{"formula": "trigonal MoTaAs₂", "sg": "P-3m1", "xc": "HISS+SOC", "calculated band gap [eV]": 0.00}
{"formula": "tetragonal Zn₄Au₃RhLa₂", "sg": "P-4m2", "case": "neutral rhodium antisite on the gold site (4-fold site), 30-atom supercell", "xc": "HSE06", "density of states within about 0.4 eV of the Fermi energy [states/eV per atom]": 0.455}